Computed values

pair of bare Ru(0001) and, as its reference, amorphous HfO2 with 6.7 OH/nm², initial uptake of methoxo(methyl)bis(methylcyclopentadienyl)hafnium with no inhibitor, precursor partial pressure 10 Pa by transition-state theory on r²SCAN+rVV10 (no better than guessing on published processes) (remark: this method missed its lab check on sticking probabilities; first steps on ideal surfaces, not a film's selectivity; one patch of a glass that a learned potential made; the limits are for a further step that takes 1 s or no time; this approach missed its lab check on selectivity; uptake on HfO2 may be too low; uptake on Ru(0001) may be too high) → lower bound on the orders of magnitude by which uptake is faster on Ru(0001) than on HfO2 at 150 °C 0.0, upper estimate of log10 of the uptake rate on Ru(0001) relative to HfO2 at 150 °C 1.3